Simulation summary

We ran r²SCAN+rVV10 on amorphous Pb0.42Ge0.25Bi0.21Nb0.12O1.535 (remark: a learned potential made the glass) and found that its Cahill-Watson-Pohl minimum thermal conductivity at T = 300 K is 0.46 W/m-K, its Cahill–Pohl κ_min in the high-temperature limit is 0.47 W/m-K, its speed of sound (longitudinal) is 2.74 km s⁻¹ and its transverse elastic wave velocity is 1.45 km s⁻¹.